DFT results

We ran DFT-LDA on InAl3As4 (space group P2/m, monoclinic) and found that its calculated VBM–CBM gap is 0.00 eV.
When TaW5N6 (space group Cm, monoclinic) is calculated with GGA-PBE, the unit-cell edge length a is 7.644 Å, the lattice parameter b is 2.883 Å, the cell parameter along the c axis is 11.56 Å, the calculated density is 15.71 g/cc, the ⟨dNN⟩ is 2.191 Å and the angle β between the conventional lattice vectors a and c is 100.6 degrees.
We ran PET-OMat-S (machine-learned potential) on PbMgSeTe (space group R3m, rhombohedral) and found that its E_form is -0.72 eV/atom.
We ran GGA-PBE on SnSiO4 (space group F-43m) and found that its atomic volume is 22.7 Å^3/atom.
When Li2Pd3SO8 (space group R-3m) is calculated with r²SCAN (remark: doubtful: it includes the strain energy of another functional's geometry), the E_form is -0.90 eV/atom.
When antiperovskite Cr3GaN (+2% biaxial strain in the (001) plane) is calculated with SCAN, the density of states within about 0.2 eV of the Fermi energy is 0.894 states/eV per atom.
We ran DFT-LDA on La4Y2O9 (space group R3) and found that its calculated lowest direct bandgap is 3.977 eV.
When Ti2CS2 (space group I4/mmm) (at 4 GPa) is calculated with PBE+D3(BJ), the unit-cell edge length a is 4.030 Å, the cell parameter along the c axis is 9.435 Å, the calculated density is 3.725 g/cc, the ⟨dNN⟩ is 2.213 Å, the distance from carbon to the closest atom in its first coordination shell is 2.015 Å and the longest C bond length in the first coordination shell is 2.015 Å.
When Sc3AlN4 (space group P-43m, cubic) (+0.75% uniaxial strain along [110]) is calculated with r²SCAN, the atomic volume is 13.5 Å^3/atom.
When MoTiN2 (space group P4/mmm) is calculated with GGA-PBEsol, the E_form is -1.13 eV/atom.
We ran GGA-PBE on Li3PS2Se2 (space group P-42m) (Cmm2 order with 57% unlike pairs) (remark: doubtful: the cells may differ in a second way, such as a distortion that only some of them made, so their differences needn't come from the stated change) and found that its atomic volume is 21.6 Å^3/atom.
We ran GGA-PBEsol on AuCrTe2 (space group P-3m1, trigonal) and found that its atomic volume is 22.7 Å^3/atom.
We ran GGA-PBE on Fe3Pt2 (space group P4/mmm, tetragonal) and found that its density of states within about 0.2 eV of the Fermi energy is 0.714 states/eV per atom, its spin polarization around the Fermi energy is -41.42 % and its highest spin moment of any atom is 2.986 μ_B.
We ran HSEsol on La2ScBiO6 (space group Fm-3m) and found that its calculated VBM–CBM gap is 0.82 eV.
We ran PET-OMat-S (machine-learned potential) on trigonal tellurium (+2% biaxial strain in the (0001) plane) and found that its lowest zone-center optical phonon frequency (negative if imaginary) is 76.35 cm^-1.
We ran r²SCAN on CsNiSiO4 (space group P31c, trigonal) and found that its calculated Eg sampled on the k-grid (possibly larger than the full-zone gap, set to 0 when less than 0.1 eV) is 1.27 eV.
We ran SevenNet-0 (machine-learned potential) on KScZr2O6 (space group Amm2) and found that its lowest zone-center optical phonon frequency (negative if imaginary) is -56.59 cm^-1.
We ran GGA-PBE on InGa3N2As2 (space group Pm, monoclinic) (+0.5% uniaxial strain along [010]) and found that its atomic volume is 18.5 Å^3/atom.
When CdHgTe2 (space group P-4m2, tetragonal) (+2% biaxial strain in the (100) plane) is calculated with SevenNet-0+D3(BJ) (machine-learned potential), the atomic volume is 35.5 Å^3/atom.
When Ir2Cu3Al3 (space group P-6m2, hexagonal) (at 6 GPa) is calculated with GGA-PBE, the unit-cell edge length a is 4.177 Å, the cell parameter along the c axis is 7.588 Å, the calculated density is 9.502 g/cc, the ⟨dNN⟩ is 2.444 Å, the distance from copper to the closest atom in its first coordination shell is 2.412 Å and the longest Cu bond length in the first coordination shell is 2.714 Å.
We ran GGA-PBEsol on dipotassium monofluorophosphate (space group Pnma, orthorhombic) (-1.2% uniaxial strain along [100]) and found that its me* is 0.52 mₑ.
When GeTiO3 (space group Pm-3m, cubic) is calculated with DFT-LDA, the bulk modulus K is 211 GPa.
We ran GGA-PBEsol on corundum-type chromic oxide (-0.75% uniaxial strain along [0001]) and found that its net magnetic moment μ is 0.00 Bohr magnetons per atom.
We ran GGA-PBE on a nanosheet of TiSSe and found that its density of states within about 0.2 eV of the Fermi energy is 0.261 states/eV per atom and its in-plane ⟨Y2D⟩ is 66.90 N/m.